| crystal | symmetry | case | method | remark | result |
|---|---|---|---|---|---|
| cristobalite-like germanium(IV) selenide | I-42d, tetragonal | point defect O_i, in the growth that favours it most, with chemical potentials relative to the elements of -2.4 eV for O | r2SCAN+rVV10 with HSE06 band edges | a lower state may be missing; the guest may have taken a host atom's site; not checked against measurements | formation energy (charge 0, Fermi level at VBM) 1.60 eV; energy of defect formation with the Fermi level at the gap centre 1.60 eV |
| 3C-carborundum | F-43m, cubic | point defect Re_Si, in the growth that favours it most, with chemical potentials relative to the elements of -0.13 eV for Re and -0.59 eV for Si | r2SCAN with HSE06 band edges | not checked against measurements | formation energy (charge +2, Fermi level at VBM) 1.81 eV; formation energy (charge +1, Fermi level at VBM) 2.29 eV; formation energy (charge 0, Fermi level at VBM) 4.51 eV; formation energy (charge -1, Fermi level at VBM) 7.32 eV; energy of defect formation with the Fermi level at the gap centre 3.40 eV |
| InAl7N8 | Cm | Ca on In's site, an ordered alloy, with chemical potentials relative to the elements of -2.43 eV for Ca and 0 eV for In | r2SCAN with HSE06 band edges + a polaron self-interaction correction | not checked against measurements | formation energy (charge 0, Fermi level at VBM) 3.27 eV |
| ordered In0.75Al0.25As | P-43m, cubic | point defect Si_As, an ordered alloy, in the growth that favours it most, with chemical potentials relative to the elements of 0 eV for Si and -0.72 eV for As | r2SCAN+rVV10 with HSE06 band edges | the defect may not keep this charge in a larger cell; not checked against measurements | formation energy (charge +1, Fermi level at VBM) 2.08 eV |
| zirconium oxide | P42/nmc, tetragonal | point defect Er_Zr, in the growth that favours it most, with chemical potentials relative to the elements of -8.15 eV for Er and -8.96 eV for Zr | r2SCAN with HSE06 band edges | the guest's 4f shell is frozen; not checked against measurements | formation energy (charge -1, Fermi level at VBM) 2.76 eV; energy of defect formation with the Fermi level at the gap centre -0.10 eV |
| HfZrO4 | Cmmm | Er on Zr's site, in the growth that favours it most, with chemical potentials relative to the elements of -8.1 eV for Er and -9.04 eV for Zr | r2SCAN with HSE06 band edges | the host itself is unstable; the chemical potentials are unsure; the guest's 4f shell is frozen; not checked against measurements | formation energy (charge +1, Fermi level at VBM) 2.15 eV; formation energy (charge -1, Fermi level at VBM) 2.53 eV; energy of defect formation with the Fermi level at the gap centre -0.12 eV |
| normal spinel magnesium aluminium oxide | - | point defect As_i, with the pure elements as reservoirs | DFT-HSE06 | a lower state may be missing; not checked against measurements | formation energy (charge -1, Fermi level at VBM) 14.31 eV |
| zinc-blende gallium(III) antimonide | - | point defect B_Sb, in the growth that favours it most, with chemical potentials relative to the elements of 0 eV for B and -0.42 eV for Sb | r2SCAN+rVV10 with HSE06 band edges + a hydrogenic model with r2SCAN's band mass | an unsure finite-size correction; not checked against measurements | formation energy (charge 0, Fermi level at VBM) 2.18 eV; formation energy (charge -1, Fermi level at VBM) 2.20 eV |
| wurtzite aluminium nitride | - | point defect Sn_Al, in the growth that favours it most, with chemical potentials relative to the elements of 0 eV for Sn and -2.23 eV for Al | r2SCAN with HSE06 band edges | not checked against measurements | formation energy (charge +1, Fermi level at VBM) -0.73 eV; formation energy (charge 0, Fermi level at VBM) 3.98 eV; formation energy (charge -1, Fermi level at VBM) 8.40 eV; formation energy (charge -2, Fermi level at VBM) 14.34 eV; formation energy (charge -3, Fermi level at VBM) 20.46 eV; energy of defect formation with the Fermi level at the gap centre 2.07 eV |
| wurtzite InN | P63mc | interstitial H, in the growth that favours it most, with chemical potentials relative to the elements of -0.71 eV for H | r2SCAN with HSE06 band edges + a hydrogenic model with r2SCAN's band mass | an unsure finite-size correction; not checked against measurements | formation energy (charge 0, Fermi level at VBM) 0.51 eV |
| zinc-blende InP | F-43m | interstitial Li, in the growth that favours it most, with chemical potentials relative to the elements of -0.93 eV for Li | r2SCAN+rVV10 with HSE06 band edges | a lower state may be missing; not checked against measurements | formation energy (charge +1, Fermi level at VBM) -0.70 eV; energy of defect formation with the Fermi level at the gap centre 0.00 eV |
| Al3YN4 | Cm, monoclinic | point defect Ru_i, an ordered alloy, in the growth that favours it most, with chemical potentials relative to the elements of 0 eV for Ru | r2SCAN with HSE06 band edges | a lower state may be missing; not checked against measurements | formation energy (charge +1, Fermi level at VBM) 2.39 eV; formation energy (charge 0, Fermi level at VBM) 4.25 eV; formation energy (charge -1, Fermi level at VBM) 6.83 eV; formation energy (charge -2, Fermi level at VBM) 9.70 eV |